surface reaction H2(ads) + F(ads) → HF(ads) + H(ads) on Mo(110) bearing 10.7 preadsorbed F per nm², cell cross-section 1.12 nm^2
functional: harmonic transition-state theory on RPBE//rev-vdW-DF2
remark: an adsorbed state may be short-lived; the layer has a lower arrangement that the search missed
log10 of the reverse rate constant in s⁻¹ at 300 °C, per site at unit coverages: 6.9

dried amorphous SiO2, with strained, exposed Si and 1.4 free OH per nm², surface Si atom (bonded to 4 O, and to S of the adsorbate; 1.5 Å below the adsorbate-free surface's top heavy atom) beside intact adsorbed PhSH, coverage 0.69 per nm²
functional: r²SCAN ΔSCF on r²SCAN+rVV10 geometries
remark: its lab check passed, but had no case like this; one small patch, and a learned potential made the glass; the surface is metastable, as it has a lower form
E_B(Si 2p3/2) (adsorbate-free surface E_vac = 0, calibrated to one experimental line): 109.20 eV
Si 2p3/2 core-level shift with respect to the substrate line: 0.39 eV
Si 2p3/2 BE shift from the substrate line (initial-state part only): 0.89 eV
relaxation contribution to the Si 2p3/2 chemical shift with respect to the substrate peak: -0.50 eV

hexagonal lanthanum oxide, V_La defect, net spin moment: 0 μB for charge -1, 1 μB for charge -2, metastable defect configuration for charge -2
functional: HISS
remark: a lower electronic state was found; one charge is never the lowest (negative U); the carrier changes its orbital on the way; one vibration describes it poorly; the host also self-traps holes; such barriers missed their lab check, and real ones can be far lower
classical hole-capture energy barrier from the crossing of the configuration-coordinate curves, initial charge -2: 0.06 eV
Marcus hole-capture barrier, q = -2: 0.03 eV

gallium phosphide, interstitial lithium diffusion, path: the lowest for long-range travel, charge +1
functional: PBEsol
remark: not checked against measurements
activation energy for migration: 0.61 eV
pressure derivative of the migration barrier, dE_m/dP: 2.1 Å³
strain derivative of the migration barrier for biaxial strain in the (001) plane (tensile positive): -12 meV/%
(∂E_m/∂ε)_min over orientations, uniaxial stress along [110], tension positive: -16 meV/%
upper limit over orientations of the slope of hopping barrier versus tensile strain, uniaxial loading along [110]: 4 meV/%

reaction RuCl2(CO)3(g) + H2O(g) → Ru(s) + 3 CO(g) + 1/2 O2(g) + 2 HCl(g)
functional: CCSD(T) with measured sublimation enthalpies
enthalpy change of the reaction at 298 K: 3.47 eV

wurtzite AlN with Ca on 8.33% of the cation sites and Ti on 8.33% of the cation sites, (0001) film at -1% biaxial strain, one quasi-random Al40Ca4Ti4N48 cell, single domain
functional: LDA
remark: not checked against measurements
e33: 1.62 C/m²
e31: -0.66 C/m²
e15: -0.43 C/m²
thin-film piezoelectric stress constant e31,f (clamped): -1.32 C/m²

freestanding (101)-oriented HfO2 thin film 12 cation layers thick, cut from the ferroelectric orthorhombic Pca2_1 phase, 3 adsorbed H2O per face in a 36 Å² cell, negative face given 1 H⁺ taken from the positive face, polar direction c
functional: r²SCAN+rVV10
remark: not checked against measurements
interlayer separation Δz between cation planes 7 and 8 (plane 1 at the positive polar surface): 1.810 Å
interlayer separation Δz between cation planes 8 and 9 (plane 1 at the positive polar surface): 1.814 Å
interlayer separation Δz between cation planes 9 and 10 (plane 1 at the positive polar surface): 1.808 Å
interlayer separation Δz between cation planes 10 and 11 (plane 1 at the positive polar surface): 1.820 Å
interlayer separation Δz between cation planes 11 and 12 (plane 1 at the positive polar surface): 1.776 Å

As-doped Si3Ge (P-4m2, 0.694% of Si sites substituted, 2.5×10²⁰ cm⁻³), ordered alloy, periodic array of neutral dopants, site beside 2 Si and 2 Ge, at the undoped r2SCAN lattice, site symmetry mm2, no spin-orbit coupling
functional: r2SCAN
remark: not checked against measurements; another form is close in energy, and other methods may prefer it
doped-to-undoped band velocity ratio at the Fermi surface, corrected for supercell band folding: 1
spectral weight of the unfolded band at the Fermi surface: 98 %
As character of the band at the Fermi surface: 1.2 %
fraction of the band on the replaced host atom prior to doping, at the Fermi surface: 0.5 %

gaseous MoCl3(OtBu)⁺, doublet, cation of: (tert-butoxo)trichloromolybdenum
functional: ωB97X-D3(BJ)
largest ∠Cl–Mo–O: 118 degrees

W adatom on W(110)
functional: transition-state theory on PBEsol with r²SCAN+rVV10's prefactor
remark: the same calculation in r2SCAN+rVV10 missed its lab check on barriers
hopping rate per path in the easiest direction at 25 °C: 0.00010 s⁻¹
hopping rate per path in the easiest direction at 100 °C: 0.18 s⁻¹
hopping rate per path in the easiest direction at 250 °C: 940 s⁻¹
hopping rate per path in the easiest direction at 400 °C: 110000 s⁻¹

overall reaction Co(CO)4 (g) → Co (s) + 4 CO (g)
functional: optB88-vdW//rev-vdW-DF2
remark: this method missed its lab check, putting depositions too far uphill
electronic contribution to the reaction energy: 2.31 eV
thermodynamic driving force as ΔG of reaction at 200 °C, each gas at 1 bar: 0.22 eV
thermodynamic driving force as ΔG of reaction at 300 °C, each gas at 1 bar: -0.17 eV
thermodynamic driving force as ΔG of reaction at 400 °C, each gas at 1 bar: -0.56 eV

SiH2(NMe2)2 adsorbed on bare Ge(100), with buckled dimers (p(2×2)), coverage 0.78 per nm², intact
functional: rev-vdW-DF2//r²SCAN+rVV10
remark: the same calculation in r2SCAN+rVV10 missed its lab check
adsorption energy E_ads (negative = exothermic): -1.26 eV

second transition state in the aqueous cleavage of the Si-N bond of Si(OH)3-NHSiH3 (a cluster model of silicon nitride) by NH2OH (by its O), 3 further explicit waters, etchant at 1 mol/L, associative path; at this point: H transfer
functional: B3LYP-D4/C-PCM
length of the Si–N bond to the leaving group: 1.993 Å
imaginary-mode frequency ν_i (magnitude): 987 cm⁻¹

a Si dangling bond (backed by three O) near the interface of SiO2 on Si(110), 4.3 Å into the amorphous SiO2 from interface 2
functional: HSE06
remark: one site in one model; shallow levels aren't counted
q(E_F = E_VBM), Si: 1 e
equilibrium charge state at E_F = E_C in Si: 0.00 e

gas-phase reaction GeEt4 + H2O → GeEt3(OH) + C2H6
functional: transition-state theory on r²SCAN-D4//PBE0-D3(BJ)
remark: not checked against measurements; the barrier from the reactants' complex may be much higher
log10 of the effective first-order rate constant in s⁻¹ for 100 Pa of coreactant at 200 °C: -18.4
log10 of the effective first-order rate constant in s⁻¹ for 100 Pa of coreactant at 300 °C: -14.6
log10 of the effective first-order rate constant in s⁻¹ for 100 Pa of coreactant at 400 °C: -12.0

acid hydrolysis of the Si–C bond in the low-k organosilicate cluster model Si(OH)3-CH3 by aqueous H3O⁺, dissociative mechanism, 3 additional explicit waters, etchant concentration 1 mol/L
functional: ωB97M-V/C-PCM//B3LYP-D4
remark: this method missed its lab check; probably too high, as the hydronium must stay beside the bond
ΔG of the reactant complex vs. separated reactants (25 °C): 20.9 kJ/mol
Gibbs energy of the first transition state relative to the separated reactants (Si-C breaks and H transfer, 25 °C): 173.4 kJ/mol
G_rel of the intermediate (bond cleaved without replacement, T = 25 °C, isolated reactants as zero): 125.0 kJ/mol
Gibbs free energy of the product complex relative to the separated reactants at 25 °C: -42.7 kJ/mol

w-Al0.75Sc0.25N:Y with Y at 16.7% of cation sites, (0001) film, +3% epitaxial strain, one Al28Sc12Y8N48 SQS supercell
functional: r2SCAN
remark: the same calculation in r2SCAN+rVV10 missed its lab check
ε∞ (E ⊥ c): 5.27
electronic dielectric constant along [0001]: 5.52

an O vacancy in amorphous In-Ga-Zn oxide (In:Ga:Zn = 3:2:1), Fermi level at the conduction band minimum, against ½O2
functional: DD-PBE0
remark: a learned potential made the glass; not checked against measurements
sample-to-sample standard deviation of the lowest-energy-site formation energy, charge state +2: 0.24 eV
sample-to-sample standard deviation of the lowest-energy-site formation energy, charge state 0: 0.36 eV

β-Si3N4(0001) with mixed OH/NH termination (6.0 and 6.0 groups per nm², respectively), MoO2Cl2 adsorbed on a full inhibitor layer of bis(dimethylamino)dimethylsilane (bound by SiMe2(NMe2)2 + H* → SiC4H12N* + C2H7N; 2.0 per nm²), simulation cell cross-section 1.50 nm²
functional: optB88-vdW//r²SCAN+rVV10
remark: not checked against measurements; the slab has a lower form
adsorption energy for molecular (undissociated) adsorption, negative if favourable: -0.67 eV

free pair of neutral fluorine and magnesium atoms, lowest-lying electronic state obtained
functional: scalar-relativistic r²SCAN
remark: the basis may hold a barely bound electron too tightly
ε_HOMO(R = 0.125 Å): -0.88 eV

Al (Fm-3m), Li on Al's site at the intrinsic stacking fault on (111)
functional: r²SCAN (VASP)
V_rel (far from the fault): 0.1 Å³

H3PO4-assisted hydrolysis of the Si–Si bond in the silicon cluster model SiH2(SiH3)-SiH3 in aqueous solution, 1 M etchant, +3 explicit H2O, direct reaction, no adduct formed
functional: LC-ωPBE-D3(BJ)/SMD//B3LYP-D4
remark: this method missed its lab check; the change with temperature is unreliable
log10 of the reaction rate per bond in 1/s from the Eyring equation at 80 °C with 1 M etchant: -10.8
log10 of the reaction rate per bond in 1/s from the Eyring equation at 160 °C with 1 M etchant: -8.1

glassy InGaZnO4, Zn atom (neighbours O at 1.93, 1.94, 2.04 and 2.08 Å; nearest metal Zn at 2.90 Å; 2.61 Å from the defect) at interstitial H (charge +1; as a hydroxyl; nearest metals Zn at 2.3 Å, Ga at 2.5 Å, Zn at 2.6 Å, Ga at 2.7 Å and Zn at 3.4 Å)
functional: LAK on r²SCAN geometries
remark: such values missed their lab check; a learned potential made the glass
⁶⁷Zn quadrupolar coupling constant C_Q: -31.6 MHz
EFG asymmetry parameter η: 0.22

polar orthorhombic (Pca21) HfO2 with Sr on 3.12% of the cation sites and compensating vacancies on 1.56% of the O sites, (111) film at +3% biaxial strain, one quasi-random Hf31SrO63 cell, single domain, axis 1 the long one and 3 along the polarization as counted from fluorite
functional: r²SCAN+rVV10
remark: not checked against measurements
e31: -3.32 C/m²
e32: -2.13 C/m²
e15: -0.64 C/m²
e24: 0.50 C/m²